Simulation summary

Ru2CrNb3 (space group Cmmm) | r²SCAN | optical absorption per unit volume of a small spherical particle in water between 400 and 700 nm: 8.4 μm²/μm³ | optical absorption per unit volume of a small spherical particle in water between 700 and 1350 nm: 3.2 μm²/μm³
SnZn5Y6 (space group Immm) | r²SCAN | optical absorption per unit volume of a small spherical particle in water between 400 and 700 nm: 15 μm²/μm³ | optical absorption per unit volume of a small spherical particle in water between 700 and 1350 nm: 4.4 μm²/μm³
Ir2Mg3La4 (space group P2/m) | r²SCAN | optical absorption per unit volume of a small spherical particle in water between 400 and 700 nm: 21 μm²/μm³ | optical absorption per unit volume of a small spherical particle in water between 700 and 1350 nm: 6.2 μm²/μm³
Ir2Dy7Te2 (space group Imm2) | r²SCAN | optical absorption per unit volume of a small spherical particle in water between 400 and 700 nm: 18 μm²/μm³ | optical absorption per unit volume of a small spherical particle in water between 700 and 1350 nm: 6.4 μm²/μm³